Simulation summary

orthorhombic W2CoPt [Pmmm] was studied in r2SCAN, where its computed band gap equals 0.00 eV.

Within HSE06+D3, monoclinic C12H12Te4 [C2/m] (P = 4.5 GPa) is found to have a computed band gap of 0.68 eV.

tetragonal Ru4AuGa5 [P4/mmm] was studied in PBEsol, where its computed band gap equals 0.00 eV.

Within HSE06, monoclinic Sn3SeSTe [C2/c] is found to have a computed band gap of 0.00 eV.

Within B3LYP, trigonal Sn2NiF6 [P-3] (↑↓↑↓ spin stacking of (0001) planes) is found to have a computed band gap of 4.83 eV.

orthorhombic Cs2YbBrCl3 [Cmme] was studied in HSE06 (remark: 4f levels left out), where its computed band gap equals 5.83 eV.

Within HSE06, trigonal ordered W0.25Mo0.75S0.5Se1.5 [P3m1] is found to have a computed band gap of 1.21 eV.

Within HSE06, Tl4IrS4 [C2/m] (remark: doubtful: a missing or small moment may come from starting with too little spin, or none) is found to have a computed band gap of 0.00 eV.

orthorhombic C3H3BrO2 [Cmc2_1] (P = 3 GPa) was studied in OFR2, where its computed band gap equals 2.88 eV.

Within LDA, orthorhombic ordered HgGeSe0.5S0.5 [Pmm2] is found to have a computed band gap of 0.00 eV.

Within evGW@r²SCAN, trigonal Ba3SrTaNbO9 [P3m1] ((0001)-plane biaxial strain: +3%, cell clamped out of plane) is found to have a computed band gap of 5.41 eV.

Within vdW-DF2, tetragonal Mn2Pd3Al [P4mm] (in the ferromagnetic phase) is found to have a computed band gap of 0.00 eV.

Ru6Al5Si [Cmmm] was studied in TM, where its computed band gap equals 0.00 eV.

orthorhombic FeCoPtNi5 [Pmm2] was studied in AM05, where its computed band gap equals 0.00 eV.

triclinic C3Se8 [P-1] was studied in r²SCAN+D3(BJ), where its computed band gap equals 1.21 eV.

Within r2SCAN, tetragonal FeGa5 [I4/mcm] is found to have a computed band gap of 0.00 eV.

orthorhombic chromium disilicide [Fddd] (sheared by +2.25% between the [010] and [100] axes) was studied in PBE0-1/3 (remark: doubtful), where its computed band gap equals 1.73 eV. As measured, unstrained CrSi2 (C40 hexagonal, P6222) has a band gap of 0.35 eV (indirect).

Within HSE06, IrCoZn6 [Pmm2] is found to have a computed band gap of 0.00 eV.

monoclinic Ag2HgSnS3Se [Cm] was studied in HSE06, where its computed band gap equals 0.75 eV.

Within r²SCAN+D3(BJ), C7H6N4S [P-1] is found to have a computed band gap of 2.18 eV.

MgSc2Ge2 [P4/mbm] was studied in PBEsol, where its computed band gap equals 0.00 eV.

orthorhombic Zr3Se [Cmcm] (+4.5% uniaxial deformation along [010], cell otherwise fixed) was studied in GFN1-xTB (tight binding), where its computed band gap equals 0.00 eV.

Within PBEsol, tetragonal FrRb2SbTe4 [I-42m] is found to have a computed band gap of 0.54 eV.

tetragonal K2In3 [I4/mmm] was studied in GW (G0W0 from PBE), where its computed band gap equals 0.51 eV.